Compound, Symmetry, Method, Mean atomic volume [A^3/atom]
In₃VO₆, #148, r2SCAN+U, 12.4